At the DFT-r2SCAN level, the fcc Ir(111) / about 5 Å of melt-quenched TaN / fcc Ir(111) junction (the lowest in energy of 3 small samples, listed from the bottom up, close-packed rows parallel, the two leads twinned) (remark: this method missed its lab check; a learned potential made the glass) shows a rigid work of separation (at the weakest rigid cut) of 2.57 J/m², a relaxed work of separation (at the weakest rigid cut) of 1.18 J/m², a rigid work of separation (between the lower Ir and the TaN) of 5.90 J/m² and a rigid work of separation (between the TaN and the upper Ir) of 6.00 J/m².

At the DFT-r2SCAN level, the fcc Rh(111) / ~10 Å melt-quenched TiN / fcc Rh(111) junction (the lowest in energy of 3 small samples, listed from the bottom up, close-packed rows parallel, the two leads twinned) (remark: this method missed its lab check; a learned potential made the glass; the film is partly ordered; it has moments that may be an artifact) shows a rigid work of separation (at the weakest rigid cut) of 3.60 J/m², a relaxed work of separation (at the weakest rigid cut) of 3.10 J/m², a rigid work of separation (between the lower Rh and the TiN) of 5.19 J/m² and a rigid work of separation (between the TiN and the upper Rh) of 4.09 J/m².

At the DFT-r2SCAN level, the C11b MoSi2(110) / about 5 Å of melt-quenched TaN / C11b MoSi2(110) junction (mean of 3 small samples, listed from the bottom up, close-packed rows parallel) (remark: this method missed its lab check; a learned potential made the glass; it has moments that may be an artifact) shows a rigid work of separation (at the weakest rigid cut) of 3.47 J/m² and a relaxed work of separation (at the weakest rigid cut) of 2.20 J/m².

According to DFT-PBEsol, the CsCl-type NiAl(110) / about 10 Å of melt-quenched Ta2N / CsCl-type NiAl(110) junction (the lowest in energy of 3 small samples, listed from the bottom up, close-packed rows parallel) (remark: the same calculation in r2SCAN missed its lab check; a learned potential made the glass; the film is partly ordered) has a rigid work of separation (at the weakest rigid cut) of 3.48 J/m², a relaxed work of separation (at the weakest rigid cut) of 2.69 J/m², a rigid work of separation (between the lower NiAl and the Ta2N) of 4.11 J/m² and a rigid work of separation (between the Ta2N and the upper NiAl) of 3.48 J/m².

According to r2SCAN+rVV10, cleavage along the (10-10) plane of C [P63/mmc, hexagonal] (graphitic structure, a cut that shares one atomic plane's atoms between the two sides) (remark: not checked against measurements; r2SCAN probably overstates the clean faces' magnetism; this cut was chosen for its relaxed work, and a flat one may break fewer bonds) has a rigid work of separation (both faces together, unrelaxed) of 11.85 J/m², a peak traction (in rigid separation) of 112.6 GPa, an opening at the peak traction of 0.45 Å and a rigid work of separation per broken bond of 6.05 eV.

At the DFT-r2SCAN level, the CsCl-type NiAl(110) / about 10 Å of melt-quenched Ti2ON / CsCl-type NiAl(110) junction (mean of 3 small samples, listed from the bottom up, close-packed rows parallel) (remark: this method missed its lab check; a learned potential made the glass) shows a rigid work of separation (at the weakest rigid cut) of 2.85 J/m² and a relaxed work of separation (at the weakest rigid cut) of 2.11 J/m².

According to DFT-r2SCAN, the fcc Cu(111) / ~10 Å melt-quenched TaN / fcc Cu(111) junction (mean of 3 small samples, listed from the bottom up, close-packed rows parallel, the two leads aligned) (remark: this method missed its lab check; a learned potential made the glass) has a rigid work of separation (at the weakest rigid cut) of 2.41 J/m² and a relaxed work of separation (at the weakest rigid cut) of 1.75 J/m².

According to DFT-r2SCAN, the Mo(110)/MoO2/Mo(110) heterostructure with bcc Mo and a melt-and-quench MoO2 layer of about 7 Å (the lowest in energy of 3 small samples, listed from the bottom up, close-packed rows parallel) (remark: this method missed its lab check; a learned potential made the glass; the film has reacted with the leads) has a rigid work of separation (at the weakest rigid cut) of 2.06 J/m², a relaxed work of separation (at the weakest rigid cut) of 1.08 J/m², a rigid work of separation (between the lower Mo and the MoO2) of 5.60 J/m² and a rigid work of separation (between the MoO2 and the upper Mo) of 6.31 J/m².

According to DFT-PBEsol, the Mo(110)/MoO3/Mo(110) heterostructure with bcc Mo and a melt-and-quench MoO3 layer of about 7 Å (the lowest in energy of 3 small samples, listed from the bottom up, close-packed rows parallel) (remark: the same calculation in r2SCAN missed its lab check; a learned potential made the glass; the film has reacted with the leads) has a rigid work of separation (at the weakest rigid cut) of 2.77 J/m², a relaxed work of separation (at the weakest rigid cut) of 0.94 J/m², a rigid work of separation (between the lower Mo and the MoO3) of 7.58 J/m² and a rigid work of separation (between the MoO3 and the upper Mo) of 9.37 J/m².

At the PBEsol on rescaled r2SCAN geometries level, cleavage along the (0001) plane of Si3N4 [P63/m, hexagonal] (β-Si3N4-type structure, cut between atomic planes 1.45 Å apart, with Si and N outermost on both sides) (remark: not checked against measurements) shows a rigid work of separation (both faces together, unrelaxed) of 7.21 J/m² and a peak traction (in rigid separation, estimated at r2SCAN's peak opening) of 58.6 GPa.

According to PBEsol on rescaled r2SCAN geometries, cleavage along the (111) plane of ZrC [Fm-3m, cubic] (cut between atomic planes 1.36 Å apart, with Zr outermost on one side and C on the other) (remark: not checked against measurements; may be of another magnetic state) has a rigid work of separation (both faces together, unrelaxed) of 11.01 J/m² and a peak traction (in rigid separation, estimated at r2SCAN's peak opening) of 66.2 GPa.

At the RPBE level, the W(110)/Ta2N/W(110) heterostructure with bcc W and a melt-and-quench Ta2N layer of about 10 Å (the lowest in energy of 3 small samples, listed from the bottom up, close-packed rows parallel) (remark: the same calculation in r2SCAN missed its lab check; a learned potential made the glass; the film is partly ordered) shows a rigid work of separation (at the weakest rigid cut) of 4.48 J/m², a relaxed work of separation (at the weakest rigid cut) of 3.30 J/m², a rigid work of separation (between the lower W and the Ta2N) of 5.31 J/m² and a rigid work of separation (between the Ta2N and the upper W) of 5.05 J/m².

At the DFT-r2SCAN level, the Mo(110)/TaN/Mo(110) heterostructure with bcc Mo and a melt-and-quench TaN layer of about 10 Å (the lowest in energy of 3 small samples, listed from the bottom up, close-packed rows parallel) (remark: this method missed its lab check; a learned potential made the glass; it has moments that may be an artifact) shows a rigid work of separation (at the weakest rigid cut) of 4.64 J/m², a relaxed work of separation (at the weakest rigid cut) of 3.48 J/m², a rigid work of separation (between the lower Mo and the TaN) of 4.64 J/m² and a rigid work of separation (between the TaN and the upper Mo) of 5.64 J/m².

According to RPBE, the Mo(110)/Ti2ON/Mo(110) heterostructure with bcc Mo and a melt-and-quench Ti2ON layer of about 10 Å (the lowest in energy of 3 small samples, listed from the bottom up, close-packed rows parallel) (remark: the same calculation in r2SCAN missed its lab check; a learned potential made the glass) has a rigid work of separation (at the weakest rigid cut) of 3.65 J/m², a relaxed work of separation (at the weakest rigid cut) of 3.05 J/m², a rigid work of separation (between the lower Mo and the Ti2ON) of 3.83 J/m² and a rigid work of separation (between the Ti2ON and the upper Mo) of 3.65 J/m².

At the DFT-PBEsol level, the bcc W(110) / about 10 Å of melt-quenched Ti2ON / bcc W(110) junction (the lowest in energy of 3 small samples, listed from the bottom up, close-packed rows parallel) (remark: the same calculation in r2SCAN missed its lab check; a learned potential made the glass; the film has reacted with the leads) shows a rigid work of separation (at the weakest rigid cut) of 4.06 J/m², a relaxed work of separation (at the weakest rigid cut) of 1.86 J/m², a rigid work of separation (between the lower W and the Ti2ON) of 6.10 J/m² and a rigid work of separation (between the Ti2ON and the upper W) of 5.63 J/m².

At the DFT-r2SCAN level, a ~7 Å melt-quenched TiO barrier between hcp Ru(0001) contacts (the lowest in energy of 3 small samples, listed from the bottom up, close-packed rows parallel) (remark: this method missed its lab check; a learned potential made the glass) shows a rigid work of separation (at the weakest rigid cut) of 4.30 J/m², a relaxed work of separation (at the weakest rigid cut) of 2.30 J/m², a rigid work of separation (between the lower Ru and the TiO) of 5.44 J/m² and a rigid work of separation (between the TiO and the upper Ru) of 5.59 J/m².